Q: What does DFT-r2SCAN give for Sc5ZrZn4 (P4/mmm, No. 123)?
A: The EPC constant λ is 0.51, the relative contribution of the three lowest phonon branches to λ is 21 %, the superconducting critical temperature T_c is 1.1 K, the anisotropic T_c is 1.5 K, the McMillan T_c is 1.3 K and the Tc (Allen-Dynes) is 1.4 K.

Q: What does r2SCAN+SOC give for holes in Ag4Bi2O5 (Pnna)?
A: The maximum power factor per unit relaxation time (PF/τ) at room temperature is 10 ×10¹⁰ W/(m K² s), the maximum power factor per unit relaxation time (PF/τ) at 600 K is 13 ×10¹⁰ W/(m K² s) and the maximum power factor per unit relaxation time (PF/τ) at 900 K is 14 ×10¹⁰ W/(m K² s).

Task: estimate the DFT-r2SCAN result for Zr5Ni4Al (P4/m, No. 83).
Answer: averaged Zr self-IFC 130 N/m, averaged Ni self-IFC 91 N/m and averaged Al self-IFC 113 N/m

Task: estimate the DFT-r2SCAN result for Zr3O3N2 (Cmcm, No. 63).
Answer: phonon cut-off frequency ν_max 785 cm^-1, highest LO phonon frequency at Γ 782 cm^-1, mean phonon frequency 375 cm^-1, Debye characteristic temperature from the first moment of the phonon spectrum 719 K, largest gap in the vibrational density of states (VDOS) 0 cm^-1 and zero-point energy 69.7 meV/atom

Q: What does r2SCAN+SOC give for p-type carriers in Na2Mg2FeH8 (Pbam, No. 55) (remark: The holes are so heavy that they may hop rather than move in bands, which the calculation assumes)?
A: The Seebeck coefficient (1e+18 cm⁻³ doping, 900 K) is 907 μV K⁻¹, the Seebeck coefficient (1e+19 cm⁻³ doping, 900 K) is 708 μV K⁻¹, the Seebeck coefficient (1e+20 cm⁻³ doping, 900 K) is 510 μV K⁻¹ and the Seebeck coefficient (1e+21 cm⁻³ doping, 900 K) is 314 μV K⁻¹.

Task: estimate the r2SCAN+SOC result for electrons in TmMoO4Cl (C2/m).
Answer: Seebeck coefficient (1e+18 cm⁻³ doping, 900 K) -692 μV K⁻¹, Seebeck coefficient (1e+19 cm⁻³ doping, 900 K) -494 μV K⁻¹, Seebeck coefficient (1e+20 cm⁻³ doping, 900 K) -299 μV K⁻¹ and Seebeck coefficient (1e+21 cm⁻³ doping, 900 K) -124 μV K⁻¹

Q: What does r2SCAN+rVV10 give for TlTmTe2 (R-3m)?
A: The phonon cut-off frequency ν_max is 162 cm^-1, the highest LO phonon frequency at Γ is 162 cm^-1, the mean phonon frequency is 82 cm^-1, the Debye characteristic temperature from the first moment of the phonon spectrum is 158 K, the largest gap in the vibrational density of states (VDOS) is 0 cm^-1 and the zero-point energy is 15.3 meV/atom.

Q: What does r2SCAN+U give for La7Mo7O30 (R-3, No. 148) (at 300 K)?
A: The cubic anharmonicity of the forces at classical thermal amplitudes as a percentage of the harmonic term is 15, the four-phonon percentage of the total scattering rate of heat-carrying phonons is 5 and the 100 × κ_C/(κ_P + κ_C) is 24.